Co2PdPt2 (space group C2/m) / r2SCAN (remark: metallic, and in good metals electrons carry most of the heat) / B/G: 2.63 / speed of longitudinal sound waves: 4.61 km s⁻¹ / S-wave velocity VS: 2.32 km s⁻¹ / mean acoustic wave velocity: 2.60 km s⁻¹ / Debye temperature θD: 322 K / lower limit of lattice thermal conductivity: 0.89 W/mK
Ba1 Pt2 S4 (space group P2₁/m) / r2SCAN / average net Bader charge per Ba atom: 1.53 e / average net Bader charge per Pt atom: 0.21 e / average net Bader charge per S atom: -0.49 e
N1 Ni2 Si2 Sr1 (space group I4/mmm) / r2SCAN / Ni 3d orbital occupancy per atom: 8.9 / centroid of the occupied Ni 3d PDOS (EF = 0): -2.54 eV / Si 3p orbital occupancy per atom: 2.7 / centroid of the occupied Si 3p PDOS (EF = 0): -4.16 eV / N 2p orbital occupancy per atom: 4.6 / centroid of the occupied N 2p PDOS (EF = 0): -4.99 eV
In4 Pd3 Pt1 (space group R3̄m) / r2SCAN / shear modulus of elasticity: 32.2 GPa / Young's modulus (Y): 89.7 GPa / Poisson ratio: 0.39 / theoretical density: 11.5 g/cm3 / hydrostatic bulk modulus: 139 GPa / A^U: 2.3